First-principles data

Q: What does GGA-PBE give for the (010) surface of TiAl2 [Cmmm] (film 18.2 angstroms in thickness)?
A: The nearest-neighbor distance averaged over all atoms is 2.730 Å, the slab thickness between the outermost nuclei is 16.40 Å and the smallest interatomic separation is 2.684 Å.

Task: estimate the DFT-LDA result for the (100) surface of YVAs4 [Pmn2_1] (film 3.5 angstroms in thickness).
Answer: nearest-neighbor distance averaged over all atoms 2.504 Å, slab thickness between the outermost nuclei 2.256 Å and smallest interatomic separation 2.413 Å

Q: What does GGA-PBEsol give for the (10-10) surface of TiNbC2 [R-3m] (3.6 Å film)?
A: The nearest-neighbor distance averaged over all atoms is 2.045 Å, the slab thickness between the outermost nuclei is 2.277 Å and the smallest interatomic separation is 2.030 Å.

Task: estimate the r2SCAN meta-GGA result for the (11-20) surface of InAlO3 [R3m] (film 11.4 angstroms in thickness).
Answer: nearest-neighbor distance averaged over all atoms 1.895 Å, slab thickness between the outermost nuclei 11.16 Å and smallest interatomic separation 1.709 Å

Task: estimate the GGA-PBE result for the (101) surface of CaCo2As2 [I4/mmm] (film 11.2 angstroms in thickness).
Answer: nearest-neighbor distance averaged over all atoms 2.422 Å, slab thickness between the outermost nuclei 10.35 Å and smallest interatomic separation 2.224 Å

Task: estimate the GGA-PBEsol result for the (100) surface of SrCu2O3 [Pmmn] (3.9 Å film).
Answer: nearest-neighbor distance averaged over all atoms 1.942 Å, slab thickness between the outermost nuclei 2.274 Å and smallest interatomic separation 1.838 Å

Task: estimate the GGA-PBEsol result for the (11-20) surface of GaAlP2 [P3m1] (5.8 Å film).
Answer: nearest-neighbor distance averaged over all atoms 2.327 Å, slab thickness between the outermost nuclei 4.217 Å and smallest interatomic separation 2.296 Å

Q: What does r2SCAN meta-GGA give for the (100) surface of InGaAlN3 [P2_1] (film 9.8 angstroms in thickness)?
A: The nearest-neighbor distance averaged over all atoms is 1.905 Å, the slab thickness between the outermost nuclei is 8.245 Å and the smallest interatomic separation is 1.789 Å.

Q: What does GGA-PBEsol give for the (11-20) surface of AuCu3 [R-3m] (film 8.1 angstroms in thickness)?
A: The nearest-neighbor distance averaged over all atoms is 2.470 Å, the slab thickness between the outermost nuclei is 7.100 Å and the smallest interatomic separation is 2.402 Å.

Q: What does PBE+D3(BJ) give for a sheet of TlGaGe2Te2 [R3m] (1L)?
A: The nearest-neighbor distance averaged over all atoms is 2.613 Å, the vertical height h between the lowest and highest atoms is 8.715 Å and the lattice parameter a is 4.156 Å.

Task: estimate the GGA-PBE result for the (010) surface of ordered Sc0.5In0.5N [C2/m] (film 4.9 angstroms in thickness).
Answer: nearest-neighbor distance averaged over all atoms 2.199 Å, slab thickness between the outermost nuclei 3.404 Å and smallest interatomic separation 2.048 Å

Q: What does GGA-PBE give for the (100) surface of FeNiB2 [Pmn2_1] (film 6.1 angstroms in thickness) (remark: doubtful)?
A: The nearest-neighbor distance averaged over all atoms is 1.930 Å, the slab thickness between the outermost nuclei is 4.659 Å and the smallest interatomic separation is 1.787 Å.